Yb4Rh7As6 (Im-3m) was studied in DFT-r2SCAN, where its states at Fermi level with spin-orbit coupling equals 1.62 per eV per atom.
Within DFT-r2SCAN, IrLiTeO6 (P-31c) is found to have a states at Fermi level with spin-orbit coupling of 0.18 per eV per atom.